Crystal & Symmetry & Theory & Energy relative to the P63/mmc structure [meV/atom] \\
\hline
AgCuN & P-6m2, #187 & PET-OMAD-S (machine-learned potential) & -178.7 \\